NaBC in P63/mmc, under biaxial strain of -3% in the (0001) plane by r²SCAN+D3(BJ)-ATM => volume per atom 8.8 A^3/atom
ZrAuCu2 in Pmm2 by DFT-r2SCAN => electrical resistivity at 300 K 20.6 μΩ-cm
ordered In0.2Al0.8As0.2Sb0.8 in R3m, keeping the GaAl4AsSb4 lattice by DFT-PBEsol => min. optical phonon freq. at Γ (imag. as negative) 31.74 cm-1
SrCu3Zn2 in P6/mmm by SevenNet-0 (machine-learned potential) => formation energy -0.14 eV/atom
RbVCl3 in P63/mmc by WC (remark: not the ground state) => net spin moment 0.60 Bohr magnetons per atom
AlGa2P2Sb in Cm by DFT-PBEsol => formation energy -0.32 eV/atom
ordered Ge0.5Si0.5C in P-4m2, external pressure of 5 GPa by GFN1-xTB (tight binding) => calculated direct band gap 3.180 eV
AlNiP in P-6m2, keeping the MgNiP lattice by DFT-HSE06 => average DOS within approximately ±0.2 eV of the Fermi level 0.328 states/eV per atom, largest on-site spin moment 0.000 Bohr magnetons